Calculated properties

DFT (r2SCAN) predicts that a Si dangling bond (backed by two Si and one Ge) near the interface of HfO2/SiO2 on Si0.75Ge0.25(001) strained to Si (0.4 Å into the Si0.75Ge0.25 from interface 1, the upper (001) face of Si0.75Ge0.25 against SiO2, total charge -1, reaction: Si-H + H in a bond of the channel → bare Si + H2) (remark: one path at one site in one model; the bonds that change differ from those named; the same calculation in HSE06 missed its lab check) has an energy of the initial state relative to the neutral dangling bond alone, H2 in the gas and an electron at the conduction edge of Si0.75Ge0.25 of -0.24 eV, an energy of the transition state relative to the neutral dangling bond alone, H2 in the gas and an electron at the conduction edge of Si0.75Ge0.25 of 0.74 eV and an energy of the final state relative to the neutral dangling bond alone, H2 in the gas and an electron at the conduction edge of Si0.75Ge0.25 of -0.54 eV.